Calculated properties

Formula; Space group; Case; Functional; Remark; Result
MgTe; Fm-3m; +2% uniaxial strain along [111], other dimensions held; PBE+D3(BJ); -; "E_strain 2.907 meV/atom; uniaxial stress (tension positive) 1.837 GPa"
Ti2PdNiSi4; Pm; +4.5% shear strain between [010] and [001]; DFT-PBEsol; -; "E_strain 9.768 meV/atom; shear component of the stress tensor 4.895 GPa"
ordered Sn0.25Si0.25Ge0.5; Cm; +2% biaxial strain in the (001) plane; DFT-r2SCAN; -; "E_strain 8.161 meV/atom; average in-plane stress (tensile positive) 2.660 GPa"
SrPbRu2O6; I-42m; -0.5% biaxial strain in the (110) plane; MACE-MPA-0 (machine-learned potential); -; "E_strain 0.446 meV/atom; average in-plane stress (tensile positive) -1.131 GPa"
CuGaSiO4; Cc; -0.5% biaxial strain in the (001) plane; SevenNet-l3i5 (machine-learned potential); doubtful: it relaxed to a cell whose proportions differ from the given one's by over 8%; "E_strain 0.252 meV/atom; average in-plane stress (tensile positive) -0.677 GPa"
SnC; P63mc; -3% uniaxial strain along [1-100]; PET-OMat-S (machine-learned potential); -; "E_strain 10.66 meV/atom; uniaxial stress (tension positive) -6.931 GPa"
Mo4S7Se; Pm; -1.5% biaxial strain in the (001) plane; PBE+D3(BJ); -; "E_strain 6.980 meV/atom; average in-plane stress (tensile positive) -4.231 GPa"
GaAl2As3; I-4m2; +2% biaxial strain in the (001) plane; GFN1-xTB (tight binding); -; "E_strain 4.037 meV/atom; average in-plane stress (tensile positive) 1.399 GPa"
BaPbNb2O6; P4mm; -1% biaxial strain in the (001) plane; CHGNet 0.3.0 (machine-learned potential); -; "E_strain 1.338 meV/atom; average in-plane stress (tensile positive) -1.512 GPa"
tetragonal ZrO2; -; +3% biaxial strain in the (001) plane, other dimensions held; PET-MAD-S 1.6 (machine-learned potential); -; "E_strain 34.80 meV/atom; average in-plane stress (tensile positive) 15.48 GPa"
AlB2N3; Imm2; +1.5% shear strain between [010] and [001]; MACE-MPA-0 (machine-learned potential); -; "E_strain 1.191 meV/atom; shear component of the stress tensor 3.474 GPa"
Ti7NbC4; R3m; +2.4% biaxial strain in the (10-10) plane; PET-MAD-S 1.6 (machine-learned potential); -; "E_strain 10.21 meV/atom; average in-plane stress (tensile positive) 5.847 GPa"
LiBeAs; P4/nmm; +2.25% biaxial strain in the (110) plane; DFT-PBE; -; "E_strain 2.856 meV/atom; average in-plane stress (tensile positive) 1.374 GPa"
BaBiO2Cl; Cmcm; -1% biaxial strain in the (001) plane; PET-OMat-S (machine-learned potential); -; "E_strain 1.116 meV/atom; average in-plane stress (tensile positive) -0.788 GPa"
Ni2GeSi; Pmc21; +2% biaxial strain in the (010) plane; MACE-MPA-0 (machine-learned potential); -; "E_strain 6.477 meV/atom; average in-plane stress (tensile positive) 3.904 GPa"
WSSe; P-3m1; +2% biaxial strain in the (0001) plane, other dimensions held; PBE+D3(BJ); -; "E_strain 11.54 meV/atom; average in-plane stress (tensile positive) 4.993 GPa"
Ba3Ti2SnO9; Amm2; +0.8% uniaxial strain along [001]; DFT-PBE; -; "E_strain 0.368 meV/atom; uniaxial stress (tension positive) 1.405 GPa"
WMo2; Fmmm; +1% uniaxial strain along [010]; MACE-MPA-0 (machine-learned potential); -; "E_strain 1.530 meV/atom; uniaxial stress (tension positive) 3.090 GPa"
InTe; P63/mmc; +0.8% uniaxial strain along [11-20]; PBE+D3(BJ); -; "E_strain 0.304 meV/atom; uniaxial stress (tension positive) 0.344 GPa"
chalcopyrite CuInS2; I-42d; -3% biaxial strain in the (100) plane, other dimensions held; DFT-PBE; -; "E_strain 19.10 meV/atom; average in-plane stress (tensile positive) -4.830 GPa"
Ti7NiSi8; Cm; -3% biaxial strain in the (001) plane; SevenNet-l3i5 (machine-learned potential); -; "E_strain 16.75 meV/atom; average in-plane stress (tensile positive) -6.130 GPa"
ordered In0.5Ga0.5N; Cm; +1.2% biaxial strain in the (010) plane; PET-OMAD-S (machine-learned potential); -; "E_strain 3.431 meV/atom; average in-plane stress (tensile positive) 3.399 GPa"
TiCr3O6; R3; +1% uniaxial strain along [1-100]; MACE-MPA-0 (machine-learned potential); -; "E_strain 0.551 meV/atom; uniaxial stress (tension positive) 1.673 GPa"
V; Im-3m; +1.5% biaxial strain in the (110) plane, other dimensions held; EAM (force field); -; "E_strain 6.595 meV/atom; average in-plane stress (tensile positive) 4.909 GPa"